Formula  Space group  Case  Functional  Remark  Work function [eV]
GdTe2  P4/nmm  (100) surface, 6.6 Å film  HISS  -  4.5
tetragonal RhPt intermetallic  I4₁/amd, No. 141  (110)-oriented surface, 5.4 Å thick film  r2SCAN+SOC  -  5.1
Fe₆Co₅Ni intermetallic  -  (101̄0)-oriented slab, film thickness ~10 Å, {211}-oriented with respect to the parent cubic axes, Pt in place of the outermost Fe  HSE12s  -  4.9
Ti8C2N  C2/m  (001) surface, 4.5 Å film  AM05  -  3.6
tetragonal Sc₄ZrAg intermetallic  P4/mmm, No. 123  (101)-oriented surface, 9.3 Å thick film  LDA  -  3.4
Mg₂Ag₂In intermetallic  -  (100)-oriented slab, thickness: approx. 8 Å, indexing: ordered cell, substitution: Au for outermost Ag  HISS  -  4.0
rhombohedral NiCu intermetallic  R3̄m, No. 166  (101̄1)-oriented surface, 8.5 Å thick film  PBEsol  -  4.9
TiZnBi  -  (001) film, about 14 Å thick ({001} on the underlying tetragonal axes), with As for the outermost Bi  r2SCAN  -  4.0
monoclinic Ta₇Se₁₂ (tantalum selenide)  C2/m, No. 12  isolated sheet, 2 monolayers  HSE06+D3(BJ)  -  5.6
trigonal TiTaC₂ (titanium tantalum carbide)  P3̄m1, No. 164  (101̄0)-oriented surface, 3.6 Å thick film  PBEsol  -  3.8
(112̄0) hexagonal Nb₄GeC₂Sb surface  P6̄m2, No. 187  8.2 Å thick film  BEEF-vdW  -  4.2
monoclinic IrSb₂ (iridium antimonide)  P2₁/c, No. 14  (001)-oriented surface, 12.2 Å thick film  PBEsol  -  4.5
tetragonal VO (vanadium oxide)  P4/nmm, No. 129  (100)-oriented surface, 12.6 Å thick film  HSE06  -  2.9
tetragonal Y₅PdAl₄ intermetallic  P4/mmm, No. 123  (110)-oriented surface, 5.0 Å thick film  r2SCAN  -  3.0
BaSr4Ca  P4/mmm  (110) surface, 10.0 Å film  r2SCAN  doubtful: the cells may differ in a second way, such as a distortion that only some of them made, so their differences needn't come from the stated change  2.5
orthorhombic SrCa₂Zn₂ intermetallic  Cmmm, No. 65  (100)-oriented surface, 4.4 Å thick film  HSE06  -  2.8
tetragonal TaNb₄Mo₅ intermetallic  P4/mmm, No. 123  (110)-oriented surface, 6.8 Å thick film  r2SCAN+SOC  -  4.6
Ag₄Cu₅ intermetallic  -  (001)-oriented slab, film thickness ~12 Å, {531}-oriented with respect to the parent cubic axes, Pt in place of the outermost Ag  PBEsol  -  5.0
orthorhombic IrNiGe₂ (iridium nickel germanide)  Pmc2₁, No. 26  (110)-oriented surface, 9.1 Å thick film  HSE06  -  4.5
BaAs3  P21/c  (110) surface, 9.9 Å film  PBEsol  -  3.5
tetragonal MoAl intermetallic  P4/nmm, No. 129  (100)-oriented surface, 9.6 Å thick film  r2SCAN+SOC  -  4.0
cubic MnRhCoGa intermetallic  F4̄3m, No. 216  (110)-oriented surface, 6.2 Å thick film  HSE06  doubtful  4.5
(110) orthorhombic Cu₃SbTe₄ surface  Pmn2₁, No. 31  11.1 Å thick film  HSE06  -  5.4
InSn₃ intermetallic  -  (0001)-oriented slab, approximately 11 Å thick, with Al on the outermost In sites  r2SCAN  -  4.2